r²SCAN+rVV10 predicts that the reaction SiH4(g) → SiH3* + H* (dissociative adsorption; SiH3 goes to the As atom and H to the Ga atom) at a threefold atom at the trench's edge and the dimer atom that it bears (bare Ga and bare As) on clean (001) surface of GaAs in the β2(2×4) structure (2.55 nm² cell) has a Si–As distance for the bond formed in the reaction, in the product of 2.34 angstrom and a H–Ga distance for the bond formed in the reaction, in the product of 1.55 angstrom.